First-principles data

[r2SCAN meta-GGA] tetragonal palladium(II) fluoride: density = 5.69 g/cm³, cohesive energy = 3.36 eV/atom; vs experimental value: density = 5.8 g/cm³ (tetragonal); PdF2 (phase not stated): cohesive energy = 3.46 eV per atom (heats of formation)
[r2SCAN meta-GGA] ScMgSe2 [P-3m1]: density = 4.58 g/cm³, energy above competing phases = 69 meV/atom, cohesive energy = 4.28 eV/atom, states at Fermi level = 0.49 per eV per atom
[r2SCAN+D4] cadmium hydroxide [Imm2]: density = 4.84 g/cm³; vs experimental value: Cd(OH)2 (P-3m1): density = 4.79 g/cm³ (given as specific gravity)
[DFT (PBE)] Au3La3Sb4 [I-43d]: density = 9.25 g/cm³, energy above competing phases = -61 meV/atom, cohesive energy = 4.22 eV/atom
[r2SCAN+rVV10] GdNa3Br6 [P2_1/c]: density = 4.05 g/cm³, energy above competing phases = 19 meV/atom, cohesive energy = 3.57 eV/atom
[r2SCAN+U] Ni4Pr6O13 [Amm2]: density = 7.03 g/cm³
[r2SCAN meta-GGA] FeLiS2 [R3]: density = 2.19 g/cm³, cohesive energy = 3.89 eV/atom
[r2SCAN meta-GGA] Cs3Na2Br5 [Pmmm]: density = 3.58 g/cm³, energy above competing phases = 62 meV/atom, cohesive energy = 2.96 eV/atom
[r2SCAN meta-GGA] ZnPtMn3 [P2_12_12_1]: density = 9.41 g/cm³, energy above competing phases = 35 meV/atom, cohesive energy = 3.73 eV/atom, states at Fermi level = 0.30 per eV per atom
[DFT (PBE)] PtCs2I2Cl4 [I4/mmm]: density = 4.28 g/cm³, energy above competing phases = 12 meV/atom, cohesive energy = 2.85 eV/atom
[r2SCAN meta-GGA] manganese tetrafluoride [I4_1md]: density = 3.83 g/cm³, energy above competing phases = -107 meV/atom, cohesive energy = 3.92 eV/atom
[DFT (PBE)] Sn2Pt15Hf3 [P4/mmm]: density = 18.53 g/cm³, cohesive energy = 6.24 eV/atom, states at Fermi level = 0.21 per eV per atom
[r2SCAN+rVV10] PdMn2Te3 [P-6m2]: density = 7.15 g/cm³, energy above competing phases = 42 meV/atom, cohesive energy = 3.60 eV/atom, states at Fermi level = 0.19 per eV per atom
[r2SCAN+U+rVV10] Mn4NBr5 [P1]: density = 4.22 g/cm³, energy above competing phases = 119 meV/atom
[r2SCAN+U+rVV10] W2HI2Br3 [Ama2]: density = 5.86 g/cm³, energy above competing phases = 84 meV/atom
[r2SCAN meta-GGA] NiYCa2 [Cmcm]: density = 3.04 g/cm³, energy above competing phases = 20 meV/atom, cohesive energy = 3.40 eV/atom, states at Fermi level = 0.77 per eV per atom
[r2SCAN+rVV10] TaLiOCl4 [I-4]: density = 3.96 g/cm³, energy above competing phases = 40 meV/atom, cohesive energy = 4.64 eV/atom
[DFT (PBE)] NaCl-type gadolinium monosulfide: density = 7.13 g/cm³, energy above competing phases = -272 meV/atom, cohesive energy = 5.47 eV/atom, states at Fermi level = 0.70 per eV per atom; vs experimental value: density = 7.26 g/cm³ (cubic), cohesive energy = 266 kcal/mol (mass spectrometry)
[r2SCAN meta-GGA] Gd3CoAl3Ge2 [P-62m]: density = 7.12 g/cm³, energy above competing phases = -3 meV/atom, cohesive energy = 4.65 eV/atom, states at Fermi level = 0.23 per eV per atom
[DFT (PBE)] CaBrCl [Pmn21]: density = 2.72 g/cm³, energy above competing phases = 15 meV/atom, cohesive energy = 3.82 eV/atom
[DFT (PBE)] Be2Co2U [I4/mmm]: density = 10.03 g/cm³, energy above competing phases = 133 meV/atom, cohesive energy = 4.89 eV/atom, states at Fermi level = 0.84 per eV per atom
[r2SCAN meta-GGA] RhNiScGe3 [I4/mmm]: density = 7.26 g/cm³, energy above competing phases = 33 meV/atom, cohesive energy = 4.90 eV/atom, states at Fermi level = 0.37 per eV per atom
[r2SCAN meta-GGA] AgLi2F4 [Aea2]: density = 3.69 g/cm³, cohesive energy = 3.68 eV/atom
[r2SCAN meta-GGA] GaLi5S4 [P2_1/m]: density = 2.30 g/cm³, energy above competing phases = 15 meV/atom, cohesive energy = 3.62 eV/atom
[DFT (PBEsol)] ZnTi5Sb3 [P6_3/mcm]: density = 7.17 g/cm³, states at Fermi level = 0.53 per eV per atom
[r2SCAN meta-GGA] AlMn2SbO6 [R3]: density = 5.38 g/cm³, energy above competing phases = 53 meV/atom, cohesive energy = 5.14 eV/atom
[r2SCAN+rVV10] RbCaAs [F-43m]: density = 3.58 g/cm³, energy above competing phases = 433 meV/atom, cohesive energy = 2.65 eV/atom
[DFT (PBE)] TaNaN2 [R-3m]: density = 7.93 g/cm³, cohesive energy = 5.84 eV/atom
[r2SCAN+rVV10] FeRb3O3 [C2/m]: density = 4.37 g/cm³, energy above competing phases = -1 meV/atom, cohesive energy = 3.90 eV/atom
[rev-vdW-DF2] Zr2MgBr6 [P-3m1]: density = 5.02 g/cm³, energy above competing phases = 25 meV/atom
[r2SCAN+rVV10] hexagonal antiperovskite BiBa3N: density = 6.30 g/cm³, energy above competing phases = -159 meV/atom, cohesive energy = 3.89 eV/atom
[r2SCAN+rVV10] AgCsBr2 [Cmcm]: density = 5.02 g/cm³, energy above competing phases = -5 meV/atom